First-principles data

Task: estimate the r²SCAN result for VTiSi (F-43m).
Answer: DOS near EF (about ±0.2 eV) 0.860 states/eV per atom, average electron speed at the Fermi level 3.213 10⁵ m/s, spin polarization near EF 4.82 % and largest local magnetic moment (spin contribution) 2.657 μB

Q: What does PBE+D3(BJ) give for WZrS3Te (P-6m2)?
A: The formation energy per atom is -0.91 eV per atom.

Q: What does MS2 give for ordered Ga0.75Al0.25P (Cm) (+1.5% biaxial strain in the (001) plane)?
A: The hole effective mass mh* harmonically averaged over directions is 0.300 m₀.

Q: What does PBEsol give for AlBN2 (P3m1)?
A: The atomic volume is 8.2 Å³/atom.